DFT results

At the transition-state theory on r2SCAN+rVV10 level, the reaction PH2(tBu) → PH2* + tBu* (opening one of the surface's Si-O bonds; PH2(tBu) = (tert-butyl)phosphine) on SiO₂ (amorphous, dried, strained exposed Si, 1.4 free OH/nm²) (1.45 nm² cell, gas at 10 Pa) (remark: this method missed its lab check on sticking probabilities; one patch of a glass that a learned potential made; the slab has a lower form; with estimated vibrations) shows a log10 of the first-order pre-exponential factor for reaction of the adsorbed species in s⁻¹ at 250 °C of 13.1 and a log10(k/s⁻¹) from the adsorbed state at 250 °C of -5.1.

At the HSE06 ΔSCF level, an O atom (bonded to 2 Si at 1.60 to 1.61 Å with an angle of 139°; 5.6 Å into the amorphous SiO2 from the interface) in a stack of a-SiO₂/(-201) β-Ga₂O₃ heterostructure (remark: atoms' shifts narrowly missed their lab check; one small model of the interface; includes this model's interface dipole) shows a ΔEB(O 1s) relative to the average inside β-Ga₂O₃ of 1.45 eV.

According to r²SCAN, an In atom (bonded to 5 O; to 6 O without the defect; 2.85 Å from the defect) at an O vacancy holding one H (charge -1; as H on metal; the missing O was bonded to 3 In and 1 Zn; nearest metals Ga at 1.7 Å, In at 1.7 Å, In at 2.5 Å, In at 2.9 Å and Zn at 3.2 Å) in amorphous phase of In-Ga-Zn-O with 4:1:1 cation stoichiometry (remark: not checked against measurements; a learned potential made the glass; metals trap two of the electrons, and in HSE06 such forms are almost never as stable as charge +1; without the cell's charged background, about 0.2 eV higher per unit of positive charge; with the core hole its sign may differ) has an initial-state contribution to the In 1s binding energy shift from the average over In atoms in the defect-free film of 0.36 eV and an In 1s BE shift (initial state only, same atom, defective minus pristine) of 0.19 eV.

At the CCSD(T)//ωB97X-D3(BJ) level, electron-impact ion-pair formation from gas-phase IrF(CO) giving Ir(CO)⁺ and F⁻ (remark: not checked against measurements) shows a thermodynamic threshold energy at 0 K of 9.42 eV.

At the rev-vdW-DF2 level, the reaction OH* → H* + O* on Co/Si-terminated CoSi(100) precovered with 15.4 Si per nm² (1.17 nm² cell) (remark: this method missed its lab check on clean surfaces' barriers; the surface itself rearranges; the layer rearranges into a higher form than its reference, and a lower one may exist; the barrier may be too high, as the path starts above the reactants' lowest state) shows a reverse reaction barrier with respect to separately adsorbed products of 1.77 eV.

At the HSE06 on r2SCAN geometries level, an O atom (bonded to 1 In and 3 Zn; 3.27 Å from the defect) at an O vacancy (charge 0; the missing O was bonded to 2 In and 2 Zn; nearest metals Zn at 1.7 Å, In at 1.8 Å, In at 2.1 Å, Zn at 2.9 Å and Zn at 3.5 Å) in amorphous ternary oxide containing indium and zinc in a mole ratio of 1 to 2 (remark: such values missed their lab check; a learned potential made the glass; it may ionize in a larger cell) shows a ¹⁷O quadrupolar coupling constant C_Q of 2.39 MHz.

At the PBEsol level, the band of the wag of NH2 bonded to Mo and Si (mixed with the twist of NH2 bonded to Mo and Si; one mode per cell) at the reacting site after the step Mo(CO)6 → Mo(CO)5* + CO on β-Si₃N₄(0001) with NH₂ and NH coverages of 6.0 and 6.0 nm⁻² (1.5 nm² cell) (remark: not checked against measurements; the product may have lower forms) shows an out-of-plane IR intensity per cell of 43 km/mol.

At the transition-state theory on r2SCAN+rVV10 level, the etch step (*Ge)2(*GeH)GeF + HF(g) + HF(g) → (*Ge)2GeF2 + *GeH2 + HF(g) (HF breaking the Ge-Ge dimer bond, with a second HF as the proton's relay) on Ge(100)-2×1 with the dangling bond of every dimer atom saturated by one H (1.28 nm² cell) (remark: this method missed its lab check on barriers; a higher saddle may lie on the way) shows a log10 of the forward rate constant (s⁻¹) at 25 °C, starting from the adsorbed reactant of -13.3, a log10 of the forward rate constant (s⁻¹) at 250 °C, starting from the adsorbed reactant of -2.3 and a log10 of the forward rate constant (s⁻¹) at 600 °C, starting from the adsorbed reactant of 3.6.